First-principles data

formula  system  functional  remark  result
α-CaF₂ (110) with a monoclinic Ga₂Se₃ (010) overlayer  -  r2SCAN+rVV10  -  ideal work of separation 0.78 J m-2; minimum distance across the interface d_min 1.90 angstrom; interface dipole Δ 1.94 eV
tellurium substituting for arsenic at the Ag(110)/GaAs(110) interface  2.2×10¹⁴ per cm²  r²SCAN  a lone dopant may differ; an idealized interface; this method failed its lab check on Si and Ge  electron barrier change due to interface doping, ΦBn(doped) − ΦBn(clean) 0.00 eV
cubic AlAs (100)/tetragonal Ga₂AsP (001) [zincblende (100)] interface, coincidence cell 4  -  r2SCAN+rVV10 with HSE06 band edges  not checked against measurements  valence-band offset (AlAs minus Ga₂AsP) -0.39 eV; conduction-band offset (AlAs minus Ga₂AsP) -0.17 eV
NiSi2 on Si(001), with segregated Mo  -  r2SCAN with HSE06 band edges  this method failed its lab check  barrier height ΦBn 0.34 eV; barrier height ΦBp 0.78 eV